Simulation summary

NaCuPS4 (I-4) by mBEEF → largest local magnetic moment (spin contribution) 0.397 μ_B
SbAlBP3 (Imm2) by BLYP → DOS within ~0.2 eV of EF 0.194 states/eV per atom
Mn2BiSb3 (Fmm2) by MACE-MPA-0 (machine-learned potential) → lowest q = 0 optical phonon frequency ν_opt (minus sign if imaginary) 52.07 1/cm
Cs2HfF4Br2 (C2/m) by PET-MAD-S 1.6 (machine-learned potential) (remark: doubtful: it relaxed to a cell whose proportions differ from the given one's by over 8%) → ΔEf -3.15 eV atom⁻¹
Zn5Te2SSe2 (P1), P1 order with 50% unlike pairs by PBEsol → atomic volume 23.7 Å^3/atom
C22H32Se4 (P-1), on the lattice of C22H32S4 by PBEsol+D3(BJ) (remark: doubtful) → conduction-band effective mass 4.50 m₀
Pd2GeS6 (C2/m) by PBEsol → conduction-band effective mass 0.71 m₀
Ba5SrLa2Sn8 (I4/mmm) by r2SCAN → ΔEf -0.71 eV atom⁻¹
Hf2Zr4MnSn2 (Amm2) by PBEsol (remark: without LO-TO splitting) → highest phonon wavenumber at q = 0 (without LO–TO splitting) 224 1/cm
SbAl3N4 (Cm) by RPA@r²SCAN → ΔEf -0.73 eV atom⁻¹
C14H4S12 (P-1), at 2 GPa by HSE06+D3(BJ) → computed bandgap energy 1.72 eV
L21 UNi2In by r2SCAN (remark: doubtful) → lowest q = 0 optical phonon frequency ν_opt (minus sign if imaginary) -39.10 1/cm
IrAlO4 (Cmmm) by r2SCAN → DOS within ~0.4 eV of EF 0.438 states/eV per atom, energy relative to the ordered I41md structure 55.64 meV/atom
SrMoW5S8 (P1), at 5 GPa by r2SCAN → maximum first-shell Sr–neighbour separation r_max 3.061 angstrom, dilatation ΔV/V -6.244 %
SnSe2 (P2_1/c) by LDA (remark: doubtful: it includes the strain energy of another functional's geometry) → ΔEf -0.21 eV atom⁻¹ [lab value: SnSe2 (P-3m1): formation enthalpy -121.34 kJ/mol, or -0.41919 eV/atom]
ReFeRhGe (F-43m) by r2SCAN (remark: doubtful: the cell is unstable against strain in DFT) → elastic constant C11 224.2 GPa, elastic constant C12 233.6 GPa, elastic constant C44 68.32 GPa